First-principles data

optB88-vdW predicts that a (110) slab of MnRhTe (film thickness ~11 Å, plane indexed on the ordered lattice, Cd replacing the outermost Mn atoms) has a DOS within ~0.2 eV of EF of 0.522 states/eV per atom, a DOS spin polarization near EF of 57.94 % and a largest atomic spin magnetic moment of 3.642 μ_B.